Simulation summary

monoclinic ZrO2 (space group P21/c), Cu on Zr's site, charge +1, spin 1, about C1 symmetry, nucleus: O with 1 Cu at 1.84 Å and 2 Zr at 2.36 to 2.44 Å, with the most spin by DD-PBE0 on HSE06 geometries (remark: a lower, rearranged state exists) → isotropic ¹⁷O hyperfine constant A$_{iso}$ -28.8 MHz, A$_{dip}$(¹⁷O) (A∥ = A$_{iso}$ + 2A_dip) -62.5 MHz, eQV_zz/h at the ¹⁷O nucleus -12.3 MHz, N↑ − N↓ in the atom's Voronoi cell 0.888 electrons
wurtzite GaN with Zn on 25% of the cation sites and Si on 25% of the cation sites, stress-free, one quasi-random Ga24Zn12Si12N48 cell by hybrid DFT (HSE06) (remark: the same calculation in r2SCAN+rVV10 missed its lab check) → ε$_∞$ perpendicular to c 4.94, ε∞ (E ∥ c) 5.08
an isolated pair of neutral K and V atoms, lowest electronic state found, spin-unrestricted by scalar-relativistic r2SCAN → ⟨S**2⟩ at r = 1.8 Å 6.14, ⟨S**2⟩ at r = 2 Å 12, ⟨S**2⟩ at r = 2.2 Å 12, ⟨S**2⟩ at r = 2.4 Å 6.10, ⟨S**2⟩ at r = 2.6 Å 6.11
gas-phase reaction SiF(OH)3 → SiF(OH)2 + OH by a collision-limit estimate on ωB97M-V//PBE0-D3(BJ) (remark: not checked against measurements) → log10(k∞,max/s⁻¹) at 200 °C -45.2, log10(k∞,max/s⁻¹) at 300 °C -34.1, log10(k∞,max/s⁻¹) at 400 °C -26.3
decomposition of adsorbed SiCl$_3$N(C(CH$_3$)(NCH$_3$))(CH$_3$) to adsorbed N,N'-dimethylacetamidinate and adsorbed SiCl$_3$ over Si-terminated CoSi$_2$(111), Me-amd: N,N'-dimethylacetamidinate by harmonic transition-state theory on RPBE//rev-vdW-DF2 (remark: a lower, chelated state may have been missed; only an estimate, as no saddle converged; the reactant is unbound in this method, so this means little) → log10 of the forward rate constant in s⁻¹ at 200 °C 9.3, log10 of the forward rate constant in s⁻¹ at 300 °C 10.4, log10 of the forward rate constant in s⁻¹ at 400 °C 11.1
amorphous Al2SiO5, reaction Si-O + NH3 → Si-NH2 + H-O of one molecule with one Si-O bond, at one 1.6 Å bond picked for a low product, with the attacked Si bonded to 4 O, and the leaving O to 1 Si and 1 Al at an angle of 156° to the bond by transition-state theory on r2SCAN+rVV10 (remark: not checked against measurements; a learned potential made the glass; other bonds change too; the search is unsure in glasses with a metal; the highest of 3 saddles; includes the molecule's move from another atom, where it may react more easily; rough, as the saddle's unstable mode wasn't resolved; a higher saddle may lie on the way; no tunnelling or back reaction) → log10 of the rate constant in s⁻¹ from the pre-reaction complex at 400 °C -5.1, log10 of the rate constant in s⁻¹ from the pre-reaction complex at 900 °C 2.2
wurtzite GaN (space group P63mc), interstitial Ga, net spin 1 μB at charge +2 and 0 μB at charge +1 by DD-r2SCAN (remark: such values missed their lab check) → Franck–Condon shift d$_{FC}$ in charge state +2, from the geometry of charge state +1 1.01 eV, Franck–Condon shift d$_{FC}$ in charge state +1, from the geometry of charge state +2 0.98 eV
wurtzite GaN with Mg on 16.7% of the cation sites and Hf on 16.7% of the cation sites, stress-free, one quasi-random Ga32Mg8Hf8N48 cell by r2SCAN+rVV10 → average Born effective charge of N perpendicular to the c axis -2.69 e, average Born effective charge of N along the c axis -2.87 e
gas-phase dissociative electron attachment e⁻ + InH(OMe) → In(OMe)⁻ + H by PBE0-D3(BJ)//ωB97X-D3(BJ) (remark: not checked against measurements) → thermochemical threshold at 0 K 0.64 eV
one N atom replacing one O atom in a-InGaZnO$_4$ at a reduced density of 5.24 g/cm³, O position with an original first shell of Ga at 1.82 Å, Zn at 1.90 Å and In at 2.11 Å, E$_C$ − E$_F$ = 0, w.r.t. ½N$_2$ and ½O$_2$ by DD-PBE0 (remark: a learned potential made the glass; not checked against measurements, and a related check on crystals missed; one site in one model; includes a lasting rearrangement of the glass) → formation energy of the defect in the -1 charge state 3.31 eV
gas-phase dissociative ionization e⁻ + SiMe2(SiH3) → SiMe2 + SiH3⁺ + 2 e⁻ by PBE0-D3(BJ)//ωB97X-D3(BJ) (remark: not checked against measurements) → thermochemical threshold at 0 K 10.68 eV
wurtzite-type AlN with yttrium substituted on 16.7% of the cation sites, (0001) thin film under -1% biaxial strain, one quasirandom Al$_{40}$Y$_8$N$_{48}$ supercell, monodomain state by r2SCAN+rVV10 (remark: not checked against measurements) → piezoelectric tensor element e33 1.59 C m⁻², piezoelectric tensor element e31 -0.79 C m⁻², piezoelectric tensor element e15 -0.48 C m⁻², effective thin-film piezoelectric coefficient e$_{31}$,f -1.42 C m⁻²
[Fe(H$_2$O)$_6$]³⁺(aq) + HS⁻(aq) ⇌ [Fe(HS)(H$_2$O)$_5$]²⁺(aq) + H$_2$O, ligand, in any protonation state: sulfide by LC-ωPBE-D3(BJ)/SMD//B3LYP-D4 with no outer waters (remark: the same calculation in ωB97M-V/SMD missed its lab check; the method's mean absolute error on like measurements is 8.8 log units) → base-10 logarithm of the binding constant K at 25 °C 23.8
substrate-free HfO$_2$ film 8 cation layers thick, cut parallel to the (100) plane of the tetragonal P42/nmc crystal, 2 adsorbed H$_2$O per face per 37 Å² surface unit cell, indices based on a 3.6 × 3.6 × 5.2 Å unit cell by r2SCAN+rVV10 (remark: not checked against measurements) → cation Bader charge averaged over cation layer 1 on both sides (layer 1 = outermost) 2.64 e, cation Bader charge averaged over cation layer 2 on both sides (layer 1 = outermost) 2.67 e, cation Bader charge averaged over cation layer 3 on both sides (layer 1 = outermost) 2.67 e, cation Bader charge averaged over cation layer 4 on both sides (layer 1 = outermost) 2.67 e
Y–O bond cleavage in Y(OH)$_2$(H$_2$O)-OY(OH)$_2$(H$_2$O) (a cluster model of Y$_2$O$_3$) by HF in aqueous solution, 3 additional explicit waters, etchant concentration 1 mol/L, via initial coordination of the entering group to the metal by LC-ωPBE-D3(BJ)/SMD//B3LYP-D4 (remark: this method missed its lab check; the metal has fewer neighbors than in many solids, so may react far more easily than its film; the metal may hold too few waters; ωB97M-V's barriers on metals are below measured ones; forms with a further bridge, which can be much lower, were left out) → Gibbs energy of activation at 25 °C taken as the largest increase from the reactants or any preceding minimum 32.7 kJ mol⁻¹, decadic logarithm of the Eyring–Polanyi rate per bond in s⁻¹ at 25 °C with etchant at 1 mol dm⁻³ 7.1
the gas-phase dissociation Mo(allyl)(CO) → Mo(CO) + allyl by ωB97M-V//ωB97X-D3(BJ) (remark: not checked against measurements; a ground state's spin is unsure) → 0 K bond dissociation energy 2.94 eV
bulk SnF4 (space group I4/mmm), etch reaction SnF4(s) + PMe3(g) → SnF4(PMe3)(g) by ωB97M-V//r2SCAN+rVV10 (remark: only r2SCAN+rVV10 has a lab check's verdict) → net reaction energy per atom removed 0.55 eV
initially bare rutile TiO2(110), after replacing 7.8 O per nm² by 2 F each, 1.15 nm² cell by r2SCAN+rVV10 (remark: a rebuilt layer, which a real surface needn't reach; sensitive to the slab's thickness) → pre-modification mean Bader charge, lifted surface Ti bonded to 4 added F 2.34 e, Bader charge after modification (mean), lifted surface Ti bonded to 4 added F 2.41 e, Ti–O bond length before modification, averaged over the intact back bonds of raised surface Ti bonded to 4 added F 1.817 angstrom, final mean length of the Ti–O back bonds that survive modification, for surface Ti lifted and bonded to 4 added F 1.835 angstrom
wurtzite ZnO (space group P63mc), interstitial N, charge +2, spin 1/2, about Cs symmetry, nucleus: O with 1 N at 1.33 Å and 3 Zn at 2.15 to 2.20 Å, 1.33 Å from the atom with the most spin by PBEsol on HSE06 geometries (remark: this charge is never the stable one) → isotropic ¹⁷O hyperfine constant A$_{iso}$ -9.32 MHz, A$_{dip}$(¹⁷O) (A∥ = A$_{iso}$ + 2A_dip) -29.7 MHz, eQV_zz/h at the ¹⁷O nucleus -10.3 MHz, N↑ − N↓ in the atom's Voronoi cell 0.165 electrons
amorphous In-Ga-Zn oxide (In:Ga:Zn = 3:1:2), O atom (bonded to 2 In and 1 Ga; 3.04 Å from the defect) at an O vacancy holding one H (charge -1; as H on metal; the missing O was bonded to 4 In; nearest metals In at 1.9 Å, In at 2.0 Å, In at 2.3 Å, In at 2.3 Å and Ga at 3.5 Å) by DFT (r2SCAN) (remark: such values missed their lab check; a learned potential made the glass; metals trap two of the electrons, and in HSE06 such forms are almost never as stable as charge +1) → NQCC C_Q for ¹⁷O 4.32 MHz, electric-field-gradient (EFG) asymmetry η 0.31
clean Ge(001)-(2×1) surface with Si as the topmost atomic layer, reaction GeH4(g) → GeH3* + H* (dissociative adsorption) at the two atoms of one dimer (bare Si and bare Si), 2.56 nm² surface cell by r2SCAN+rVV10 (remark: not checked against measurements) → binding energy before reaction (negative if bound) -0.46 eV, reaction energy from separated reactants to product -2.42 eV
Si$_2$CN$_4$ (space group Aea2), Li interstitial defect ($\mathrm{Li_{i}}$), chemical potentials referenced to the elemental phases by hybrid DFT (HSE06) (remark: a lower state may be missing; not checked against measurements) → formation energy (E$_F$ = E$_g$/2) -0.81 eV, lowest-formation-energy charge state at midgap 1 e, defect formation energy ΔH$_D$,q (q = +1, E$_F$ = E$_V$) -3.71 eV
InP (space group F$\bar{4}$3m), Ca substituting for In at the (110) antiphase boundary, after in-plane rigid-body translation from the ideal configuration, in the -1 charge state by DFT (r2SCAN) → Bader charge of Ca at the site nearest the fault plane 1.41 e, nearest-neighbor distance of Ca on the site nearest the fault plane 2.695 angstrom, QTAIM charge of Ca at a site remote from the fault 1.44 e, d$_{NN}$(Ca) far from the fault 2.725 angstrom
NH$_3$-mediated Sn–O bond scission in aqueous Sn(CH$_3$)(OH)$_2$-OSn(OH)$_2$CH$_3$ (a molecular model of a tin-oxo photoresist), 3 additional explicit waters, etchant concentration 1 mol/L, via initial coordination of the entering group to the metal by LC-ωPBE-D3(BJ)/SMD//B3LYP-D4 (remark: this method missed its lab check; the change with temperature is unreliable; the metal has fewer neighbors than in many solids, so may react far more easily than its film; the metal may hold too few waters; ωB97M-V's barriers on metals are below measured ones; forms with a further bridge, which can be much lower, were left out) → decadic logarithm of the Eyring–Polanyi rate per bond in s⁻¹ at 80 °C with etchant at 1 mol dm⁻³ 8.0
reaction MoCl$_2$(CO)(g) + e⁻ → MoCl$_2$⁻(g) + CO(g) by CCSD(T)//ωB97X-D3(BJ) (remark: not checked against measurements; a ground state's spin is unsure) → thermochemical threshold at 0 K -1.48 eV
reaction InCl(OH)$_2$(g) + e⁻ → InCl(OH)⁻(g) + OH(g) by ωB97M-V//ωB97X-D3(BJ) (remark: not checked against measurements) → thermochemical threshold at 0 K 0.56 eV
gas-phase dissociation SnH2(tBu) → SnH2 + tBu by B2GP-PLYP-D3(BJ)//ωB97X-D3(BJ) (remark: not checked against measurements) → 0 K bond dissociation energy 1.36 eV
H-covered Si(001)-2×1, strained by −1.5% in its plane, reaction PH3(g) + H* → PH2* + H2(g) (exchange with a surface group; the two bonds swap partners) at a surface Si atom, 2.29 nm² cell by r2SCAN+rVV10 (remark: not checked against measurements) → binding energy before reaction (negative if bound) -0.18 eV, reaction energy ΔE, separated reactants → separated products -0.27 eV, ΔE$_{rxn}$ from the separated reactants to the adsorbed products, prior to desorption -0.30 eV, energy required to desorb the gaseous product 0.03 eV
antiphase boundary on (1 1 0) with displacement vector 1/2[1 -1 0] in L12 Al3Lu by DFT (r2SCAN) (remark: not checked against measurements) → antiphase boundary (APB) energy 0.688 J m⁻²
Ti(C5Me5)(OMe)3 adsorbed on bare Cu(111), adsorbed as the whole molecule, 0.67 per square nanometre by r2SCAN+rVV10 → shortest bond from adsorbate O to surface Cu 2.17 angstrom, largest-magnitude change in Ti-O bond length on adsorption (signed) 0.069 angstrom, largest-magnitude change in C-O bond length on adsorption (signed) 0.035 angstrom, largest-magnitude change in Ti-C bond length on adsorption (signed) 0.028 angstrom
isolated neutral K–Tc atom pair, putative electronic ground state by scalar-relativistic r2SCAN → excitation energy from the lowest to the next electron configuration found at 2.2 Å 0.11 eV, excitation energy from the lowest to the next electron configuration found at 2.4 Å 0.36 eV, excitation energy from the lowest to the next electron configuration found at 2.6 Å 0.26 eV
amorphous In-Ga-Zn oxide (In:Ga:Zn = 4:2:3), O atom (bonded to 2 In and 1 Ga; 2.62 Å from the defect) at an O vacancy holding two H (charge +2; as one H on metal and a hydroxyl; the missing O was bonded to 1 In, 1 Ga and 2 Zn; nearest metals Ga at 1.8 Å, Zn at 2.1 Å, In at 2.5 Å, Zn at 2.9 Å and Zn at 3.5 Å) by DFT (r2SCAN) (remark: not checked against measurements; a learned potential made the glass; without the cell's charged background, about 0.2 eV higher per unit of positive charge; with the core hole its sign may differ) → initial-state chemical shift of the O 1s binding energy from its mean in the defect-free film -0.30 eV, initial-state O 1s core-level shift (CLS) from the same atom's binding energy in the pristine structure -0.10 eV